DFT results

[r2SCAN meta-GGA] NiP₂Zr (space group P4/nmm): B0 = 161 GPa
[r2SCAN+rVV10] GaMo₃N₅ (space group Pna2₁): volume = 10.8 Å3/atom
[r2SCAN+U+rVV10] Fe₃O₆Sb (space group P3̄): modulus of elasticity in shear = 19 GPa, E-modulus = 49 GPa
[r2SCAN+rVV10] MgMn₄Te₅ (space group I4/mmm): modulus of elasticity in shear = 15 GPa, E-modulus = 37 GPa